When InTaO3 in C2/m is calculated with r2SCAN, the crystallographic density Dx is 6.72 g/cc.